Q: What does DFT (LDA) give for an antiparallel bilayer of MoSe2 on WSe2 midway between AbA BaB and AbA CbC stacking (sites lettered from the bottom, anions in capitals, strained to a common lattice, doped by two symmetric gates, carriers at 300 K, atoms held fixed) (remark: not checked against measurements)?
A: The electronic free energy relative to AbA BaB stacking with 3×10¹³ electrons per cm² is 33.45 meV per unit cell.